Ta2Nb2CN [Pm], on the lattice of Ta2V2CN
functional: DFT (PBEsol)
density of states within about 0.2 eV of the Fermi energy: 0.343 states/eV per atom
intraband plasma frequency ω_p (isotropic average): 5.444 eV
(ρλ)_avg over directions: 10.91 10⁻¹⁶ Ω m²

tin monoselenide (SnSe) [I4/mmm, No. 139], 2 GPa
functional: MS2
density of states within about 0.2 eV of the Fermi energy: 0.151 states/eV per atom
average v_F: 5.609 10⁵ m/s

Nb2Si [I4/mcm, No. 140]
functional: DFT (r2SCAN)
density of states within about 0.2 eV of the Fermi energy: 0.643 states/eV per atom
intraband plasma frequency ω_p (isotropic average): 3.221 eV
basal-plane Drude plasma energy ħω_p: 2.757 eV
bare c-axis plasma frequency ω_p,c: 3.991 eV
(ρλ)_avg over directions: 18.59 10⁻¹⁶ Ω m²
ρ_0λ within the basal plane: 23.03 10⁻¹⁶ Ω m²

TaIrCu2 [I4/mmm]
functional: SCAN
density of states within about 0.2 eV of the Fermi energy: 0.434 states/eV per atom
average v_F: 5.280 10⁵ m/s